At the r2SCAN ΔSCF level, a Zn atom (neighbours O at 1.94, 1.97 and 2.09 Å; H at 1.66 Å; nearest metal Zn at 2.46 Å; 1.66 Å from the defect) at interstitial H (charge -1; as H on metal; nearest metals Zn at 1.7 Å, Zn at 1.7 Å, Zn at 2.6 Å, In at 2.6 Å and In at 3.3 Å) in amorphous In-Zn oxide (In:Zn = 1:5) (remark: not checked against measurements; a learned potential made the glass; usually not the lowest form at this charge; without the cell's charged background, about 0.2 eV higher per unit of positive charge) shows a ΔE_B(Zn 2p) with respect to the pristine-film Zn average of 0.51 eV.